Crystal & Space group & Theory & Remark & Energy difference ΔE with respect to the P42/mnm phase [meV/atom] \\
\hline
CrBr2 & P-3m1 & LDA & doubtful: it includes the strain energy of another functional's geometry & 25.84 \\